According to vdW-DF3-opt2, Hf<sub>2</sub>TiNi<sub>4</sub>Ge<sub>4</sub> [Immm, orthorhombic] has a density of states within about 0.4 eV of the Fermi level of 0.460 states/eV per atom.